DFT results

crystal & space group & case & method & remark & substitution energy [eV] \\
\hline
monoclinic ScSb$_3$S$_6$ & P2$_1$/m & La replacing Sc (LaSc), 1/4 substitution & LDA & doubtful: it includes the strain energy of another functional's geometry & -0.75 \\